First-principles data

Crystal; Space group; expt.; Method; Remark; Heat of formation [eV/atom]
ZrNi2Hg3; P6/mmm, hexagonal; -; DFT-HSE06; doubtful: it includes the strain energy of another functional's geometry; 0.23
Zn2HgS3; P1, triclinic; -; DFT-r2SCAN; -; -0.58
Cu3Sn; I4/mmm; Cu3Sn (ε): formation enthalpy -33 kJ/mol, or -0.085 eV/atom (298 K); r2SCAN+SOC; -; 0.07
Pt7Al; Fm-3m, cubic; -; r2SCAN+SOC; -; -0.33
NiMo; Pm-3m, cubic; -; revTPSS; -; 0.28
delta-Al3Ni2; P-3m1; formation enthalpy -283 kJ/mol (δ, 298 K); DFT-r2SCAN; -; -0.65
ZrPd5Ag2; I4/mmm, tetragonal; -; WC; doubtful: it includes the strain energy of another functional's geometry; -0.46
MgHgS2; C2/c, monoclinic; -; DFT-HSE06; doubtful: it includes the strain energy of another functional's geometry; -0.83
Ca2CoPt3; R-3m, rhombohedral; -; DFT-HSE06; not the ground state; -0.89
CaSn2S3; I4/mmm; -; PET-OMAD-S (machine-learned potential); -; -1.04
Zr4N3; R3m; -; DFT-PBEsol; -; -1.68
TiCoNiCu; Pmmm, orthorhombic; -; DFT-PBEsol; -; -0.32